Simulation summary

crystal, space group, case, theory, remark, result
(101̄1)-oriented Ba₂Au₃ surface, R3̄m, 12.2 Å thick, r²SCAN, -, mean distance to the nearest neighbour 3.096 Å; distance between the film's outermost nuclei 11.06 Å; shortest distance between two atoms 2.769 Å
(100)-oriented Zn₂NI surface, Pnma, 9.5 Å thick, HSE06, -, mean distance to the nearest neighbour 2.113 Å; distance between the film's outermost nuclei 9.181 Å; shortest distance between two atoms 1.811 Å
(101̄0)-oriented Sc₂Zn₂O₅ surface, P3̄m1, 5.5 Å thick, r²SCAN, -, mean distance to the nearest neighbour 1.958 Å; distance between the film's outermost nuclei 6.512 Å; shortest distance between two atoms 1.883 Å
Rh8Ni, I4/mmm, "(110) surface, 16.9 Å film", r²SCAN, -, mean distance to the nearest neighbour 2.618 Å; distance between the film's outermost nuclei 14.93 Å; shortest distance between two atoms 2.569 Å
MgZn3O4, P21/m, "(010) surface, 7.5 Å film", r²SCAN, -, mean distance to the nearest neighbour 2.039 Å; distance between the film's outermost nuclei 5.948 Å; shortest distance between two atoms 1.987 Å
TeO₃, C2/m, "isolated sheet, layer count 1", HSE06+D3, -, mean distance to the nearest neighbour 1.932 Å; height between the outermost atoms 2.144 Å; lattice constant a 5.141 Å
InGa3PAs3, R3m, "(11-20) surface, 4.0 Å film", HSE06, -, mean distance to the nearest neighbour 2.392 Å; distance between the film's outermost nuclei 2.900 Å; shortest distance between two atoms 2.290 Å
(110)-oriented MgTaRh₂ surface, P4/mmm, 8.6 Å thick, PBEsol, -, mean distance to the nearest neighbour 2.634 Å; distance between the film's outermost nuclei 6.905 Å; shortest distance between two atoms 2.524 Å
(110)-oriented In₂V₂O₇ surface, C2/m, 5.1 Å thick, PBEsol, -, mean distance to the nearest neighbour 1.803 Å; distance between the film's outermost nuclei 4.428 Å; shortest distance between two atoms 1.687 Å
(101)-oriented WPt₃Cu₂ surface, P4/mmm, 10.7 Å thick, r²SCAN, -, mean distance to the nearest neighbour 2.582 Å; distance between the film's outermost nuclei 10.70 Å; shortest distance between two atoms 2.455 Å
(110)-oriented Rb₄HfTe₄ surface, I4̄2m, 15.7 Å thick, HSE06, -, mean distance to the nearest neighbour 3.146 Å; distance between the film's outermost nuclei 15.09 Å; shortest distance between two atoms 2.676 Å
(101̄1)-oriented PdAg₃ surface, P6₃/mmc, 10.1 Å thick, r²SCAN, -, mean distance to the nearest neighbour 2.784 Å; distance between the film's outermost nuclei 9.472 Å; shortest distance between two atoms 2.709 Å
(010)-oriented Zr₂CoSi surface, Pmc2₁, 10.6 Å thick, r²SCAN, -, mean distance to the nearest neighbour 2.493 Å; distance between the film's outermost nuclei 9.249 Å; shortest distance between two atoms 2.242 Å
(100)-oriented Sc₃CAs surface, Cmcm, 5.3 Å thick, r²SCAN, -, mean distance to the nearest neighbour 2.313 Å; distance between the film's outermost nuclei 4.259 Å; shortest distance between two atoms 2.170 Å
(110)-oriented Co₃Ni₂Si₅ surface, P4/mmm, 5.9 Å thick, r²SCAN, -, mean distance to the nearest neighbour 2.343 Å; distance between the film's outermost nuclei 4.143 Å; shortest distance between two atoms 2.266 Å
(101̄0)-oriented KPbBi surface, P6₃mc, 8.1 Å thick, r²SCAN, -, mean distance to the nearest neighbour 3.219 Å; distance between the film's outermost nuclei 7.179 Å; shortest distance between two atoms 3.032 Å
KLiCrO4, I-4, "(100) surface, 8.3 Å film", HSE06, -, mean distance to the nearest neighbour 1.822 Å; distance between the film's outermost nuclei 7.330 Å; shortest distance between two atoms 1.603 Å
HfZrSe₃Te, C2/m, "isolated sheet, 3-layer-thick film", HSE06+D3, -, mean distance to the nearest neighbour 2.701 Å; height between the outermost atoms 16.87 Å; mean spacing of the layers 6.571 Å
(110)-oriented Co₃CuAl₄ surface, P4/mmm, 10.0 Å thick, r²SCAN, -, mean distance to the nearest neighbour 2.423 Å; distance between the film's outermost nuclei 8.169 Å; shortest distance between two atoms 2.355 Å
Zr8Pt2InGa5, I4/mmm, -, r²SCAN, "doubtful: the cells may differ in a second way, such as a distortion that only some of them made, so their differences needn't come from the stated change", mean distance to the nearest neighbour 2.920 Å
(110)-oriented La₃Zn₂Al surface, P4/mmm, 7.8 Å thick, r²SCAN, -, mean distance to the nearest neighbour 3.177 Å; distance between the film's outermost nuclei 5.141 Å; shortest distance between two atoms 3.133 Å
(100)-oriented Ca₃Zn surface, Pnma, 11.8 Å thick, r²SCAN, -, mean distance to the nearest neighbour 3.076 Å; distance between the film's outermost nuclei 10.52 Å; shortest distance between two atoms 3.015 Å
(010)-oriented IrCu surface, C2/m, 8.0 Å thick, r²SCAN, -, mean distance to the nearest neighbour 2.507 Å; distance between the film's outermost nuclei 6.417 Å; shortest distance between two atoms 2.480 Å
Zr6MoRh, I4/mmm, "(100) surface, 11.6 Å film", r²SCAN, -, mean distance to the nearest neighbour 2.832 Å; distance between the film's outermost nuclei 9.286 Å; shortest distance between two atoms 2.698 Å
HfTiC2, Pmmn, "(100) surface, 9.5 Å film", r²SCAN, -, mean distance to the nearest neighbour 2.092 Å; distance between the film's outermost nuclei 7.819 Å; shortest distance between two atoms 1.994 Å
Ni₂Al₅, -, "slab cut parallel to the (001) plane, approx. thickness 10 Å, In instead of the outermost Al", PBEsol, -, mean distance to the nearest neighbour 2.406 Å; height between the outermost atoms 9.690 Å; distance from a replaced site to the nearest atom of the rest of the film 2.642 Å
(101̄0)-oriented RhCo surface, P3̄m1, 11.3 Å thick, r²SCAN, -, mean distance to the nearest neighbour 2.487 Å; distance between the film's outermost nuclei 10.59 Å; shortest distance between two atoms 2.375 Å
(010)-oriented YNbN₂O surface, Pmc2₁, 12.3 Å thick, HSE06, -, mean distance to the nearest neighbour 2.007 Å; distance between the film's outermost nuclei 10.69 Å; shortest distance between two atoms 1.866 Å
(010)-oriented Pd₄Ni₂Ge₂Si surface, Amm2, 10.9 Å thick, r²SCAN, -, mean distance to the nearest neighbour 2.395 Å; distance between the film's outermost nuclei 9.491 Å; shortest distance between two atoms 2.281 Å
(010)-oriented Hf₃TaNb₂C₆ surface, C2/m, 4.8 Å thick, r²SCAN, -, mean distance to the nearest neighbour 2.195 Å; distance between the film's outermost nuclei 3.167 Å; shortest distance between two atoms 2.164 Å
Nb₈V₂Mo, -, "slab cut parallel to the (100) plane, approximately 8 Å thick, indexed in the ordered unit cell, with Ti on the outermost V sites", PBEsol, -, mean distance to the nearest neighbour 2.694 Å; height between the outermost atoms 6.500 Å; distance from a replaced site to the nearest atom of the rest of the film 2.640 Å
(112̄0)-oriented V₂Mn₃CoSi₂ surface, R3m, 7.9 Å thick, r²SCAN, doubtful, mean distance to the nearest neighbour 2.381 Å; distance between the film's outermost nuclei 6.436 Å; shortest distance between two atoms 2.281 Å